Simulation summary

[r²SCAN ΔSCF on r²SCAN+rVV10 geometries] amorphous Al₂O₃ surface at a coverage of 7.2 OH per nm², surface Al atom (bonded to 4 O, and to C of the adsorbate; 1.4 Å below the adsorbate-free surface's top heavy atom) beside reacted C2H2 (turned into C2H3O (with OH from the slab, on Al)), adsorption density 0.90 nm⁻² (remark: one small patch, and a learned potential made the glass; the surface is metastable, as it has a lower form; its calibration, in a metal, may not carry over; other products may be lower): core-level Al 2p3/2 binding energy (from the vacuum level of the adsorbate-free surface, calibrated to one measured line) = 79.10 eV